Simulation summary

Calculations on Pt₃Sb in No. 194 with SevenNet-0 (machine-learned potential) yield a ΔEf of -0.12 eV/atom. Calculations on rocksalt hafnium monocarbide in No. 225 with DFT-LDA yield a ΔEf of -1.08 eV/atom. Experiment gives HfC (Fm-3m) a formation enthalpy of -230.3 kJ/mol (B1, 298 K). Calculations on TiPtS2Se2 in P-3m1 with rev-vdW-DF2 yield a ΔEf of -0.91 eV/atom. With rVV10, we obtain for In3AlSb2As2 in C2 (remark: doubtful: it includes the strain energy of another functional's geometry) a ΔEf of -0.16 eV/atom. With HSE, we obtain for Au₂Pd₃Ba in No. 191 (remark: doubtful: it includes the strain energy of another functional's geometry) a ΔEf of -0.56 eV/atom. Calculations on Al₂AsSb in No. 156 with DFT-LDA yield a ΔEf of -0.27 eV/atom. Calculations on Bi3InSe3Te3 in R3m with r2SCAN+D3(BJ) yield a ΔEf of -0.38 eV/atom. Calculations on Zn₃Cd₂MgSe₆ in No. 156 with r²SCAN yield a ΔEf of -0.90 eV/atom. With GGA-PBEsol, we obtain for Pt₄La₄Sb₃As in No. 44 a ΔEf of -1.19 eV/atom. With PET-OMat-S+D3(BJ) (machine-learned potential), we obtain for Li₂BaTe₂ in No. 139 a ΔEf of -1.34 eV/atom. Calculations on Mg2Cd2STe3 in Cm with PET-OMAD-S (machine-learned potential) yield a ΔEf of -0.68 eV/atom. With PET-OMat-S (machine-learned potential), we obtain for Hg₃MgS₄ in No. 156 a ΔEf of -0.44 eV/atom. Calculations on LiPbBr3 in P21/m with SevenNet-0 (machine-learned potential) yield a ΔEf of -1.29 eV/atom. With DFT-LDA, we obtain for Cd4Zn4S7Se in P3m1 (remark: doubtful: it includes the strain energy of another functional's geometry) a ΔEf of -0.72 eV/atom. Calculations on Al₃IrCa in No. 107 with PET-OMat-S (machine-learned potential) yield a ΔEf of -0.53 eV/atom. With r²SCAN, we obtain for Sn₃SSe₂ in No. 15 a ΔEf of -0.41 eV/atom.